When Li2TaNbO6 (R-3) is calculated with AM05, the average electron effective mass is 0.61 mₑ. We ran mBJ on Fe2BiLaO6 (R3) and found that its maximum local spin moment is 4.004 μ_B. When BiSb (R3m) is calculated with SCAN (remark: without LO-TO splitting), the highest phonon wavenumber at q = 0 (without LO–TO splitting) is 115 cm⁻¹. We ran rev-vdW-DF2 on Al4Se3S (P3m1) and found that its average volume per atom is 24 Å³/atom. When HfTa2NbN4 (P-6m2) (+2.4% biaxial strain in the (0001) plane) is calculated with PET-OMat-S (machine-learned potential), the E_strained − E_unstrained is 23.07 meV per atom and the ⟨σ∥⟩ (tension positive) is 13.67 GPa. When Ca2HgCdS4 (P3m1) is calculated with r2SCAN, the average electron effective mass is 0.18 mₑ. When AlIn2P3 (I-4m2) is calculated with HSE06, the computed minimum direct band gap is 1.973 eV. When MoNbC2 (Pmm2) (+0.5% (001) biaxial strain) is calculated with SCAN, the average volume per atom is 11 Å³/atom.